Compound	Symmetry	Functional	Result
Ge4Hf3Sb4Zr	I4mm	hybrid DFT (HSE06)	calculated band gap 0.00 eV
Ni2W	Immm	DFT-PBEsol	density 13.88 g/cm³; mean distance to the nearest neighbour 2.526 Å; lattice constant a 2.625 Å; lattice constant b 3.598 Å; lattice constant c 7.630 Å; mean distance from the Ni site to its 12 nearest neighbours 2.570 Å